Benchmark for Mg3(AsO4)2·8H2O (C2/m)

### Density
| source | value | notes |
|---|---|---|
| experiment | 2.609 g/cm³ | 288 K, synthetic, specific gravity |
| experiment | 2.61 g/cm³ | hoernesite, monoclinic |
| experiment | 2.57 g/cm³ | hoernesite, natural, Fiano |
| r2SCAN+rVV10 | 2.71 g/cm³ | calculated |